Computed values

At the mBJ level, rhombohedral Al4C3 (under 8 GPa pressure) shows a calculated min. direct gap of 2.711 eV.
According to PBEsol, C2TiV (P-4m2) has an enthalpy of formation of -0.02 eV/atom.